| Crystal | Space group | System | Method | Result |
|---|---|---|---|---|
| Y5Rh2Ir | Pbam | 193Ir Mössbauer spectrum | DFT-r2SCAN | isomer shift against Ir metal (Ir) 3.36 mm/s |
| Sc-Ni-Ir compound Sc2NiIr | P4/mmm | 193Ir Mössbauer spectrum | DFT-r2SCAN | isomer shift against Ir metal (Ir) 1.92 mm/s |
| platinum iridium selenide (Pt5IrSe12) | C2/m | 193Ir Mössbauer spectrum | r²SCAN+rVV10 | isomer shift against Ir metal (Ir) -0.61 mm/s |
| lanthanum nickel iridium arsenide (LaNiIrAs2) | P4/nmm | 193Ir Mössbauer spectrum | DFT-r2SCAN | isomer shift against Ir metal (Ir) 0.23 mm/s |
| Ti-Ir-Bi compound Ti4IrBi2 | I4/mcm | 193Ir Mössbauer spectrum | DFT-r2SCAN | isomer shift against Ir metal (Ir) 2.41 mm/s |
| scandium iridium germanide (Sc2IrGe3) | Cm | 193Ir Mössbauer spectrum | DFT-r2SCAN | isomer shift against Ir metal (Ir) 0.43 mm/s |
| europium iridium boride (EuIr2B2) | Fddd | 193Ir Mössbauer spectrum | DFT-r2SCAN | isomer shift against Ir metal (Ir) 1.04 mm/s |
| nickel iridium boride (NiIrB) | Fdd2 | 193Ir Mössbauer spectrum | DFT-r2SCAN | isomer shift against Ir metal (Ir) 0.24 mm/s |
| Mg-Ir-Cu compound Mg6IrCu5 | Cmmm | 193Ir Mössbauer spectrum | DFT-r2SCAN | isomer shift against Ir metal (Ir) 0.34 mm/s |
| Sr2IrCu3Ge4 | P-4m2 | 193Ir Mössbauer spectrum | DFT-r2SCAN | isomer shift against Ir metal (Ir) 0.17 mm/s |
| Sc2Ir | Pnma | 193Ir Mössbauer spectrum | DFT-r2SCAN | isomer shift against Ir metal (Ir) 2.70 mm/s |
| Ba5In2Al2IrO13Cl | P63/mmc | 193Ir Mössbauer spectrum | DFT-r2SCAN | isomer shift against Ir metal (Ir) 0.12 mm/s |
| copper palladium iridium sulfide (CuPdIrS4) | Imma | 193Ir Mössbauer spectrum | DFT-r2SCAN | isomer shift against Ir metal (Ir) -0.52 mm/s |
| Mg-Ir-Al compound MgIr2Al | Fm-3m | 193Ir Mössbauer spectrum | DFT-r2SCAN | isomer shift against Ir metal (Ir) -0.39 mm/s; quadrupole splitting (Ir) 0.00 mm/s |
| barium iridium nitride (BaIrN) | P42/mmc | 193Ir Mössbauer spectrum | DFT-r2SCAN | isomer shift against Ir metal (Ir) 1.90 mm/s |
| SrIr2Al2 | I4/mmm | 193Ir Mössbauer spectrum | DFT-r2SCAN | isomer shift against Ir metal (Ir) 1.82 mm/s |
| GeIrO4 | Cmmm | 193Ir Mössbauer spectrum | DFT-r2SCAN | isomer shift against Ir metal (Ir) -1.09 mm/s |
| Sc-Ir-Pd compound Sc2IrPd | P4/mmm | 193Ir Mössbauer spectrum | DFT-r2SCAN | isomer shift against Ir metal (Ir) 1.64 mm/s |
| Hf-Fe-Ir compound Hf2FeIr | P4/mmm | 193Ir Mössbauer spectrum | DFT-r2SCAN | isomer shift against Ir metal (Ir) 1.38 mm/s |
| vanadium iridium silicide (V2IrSi2) | P4/mbm | 193Ir Mössbauer spectrum | DFT-r2SCAN | isomer shift against Ir metal (Ir) 0.27 mm/s |
| RhIr2Al8 | Immm | 193Ir Mössbauer spectrum | DFT-r2SCAN | isomer shift against Ir metal (Ir) 0.69 mm/s |
| Ir-Au-In compound IrAuIn3 | P2 | 193Ir Mössbauer spectrum | DFT-r2SCAN | isomer shift against Ir metal (Ir) -0.44 mm/s |
| manganese iridium bromide (MnIrBr6) | P-31m | 193Ir Mössbauer spectrum | r²SCAN+rVV10 | isomer shift against Ir metal (Ir) -1.58 mm/s |
| ScIrCuIn | F-43m | 193Ir Mössbauer spectrum | DFT-r2SCAN | isomer shift against Ir metal (Ir) 0.67 mm/s; quadrupole splitting (Ir) 0.00 mm/s |